Computed values

## PdNi (C2/m, #12), (001) surface, 4.3 Å slab
GGA-PBEsol results
WF: 5.19 eV

## Y₅Au₄Al (P4/mmm, #123)
r2SCAN+SOC results
E_f: -0.86 eV/atom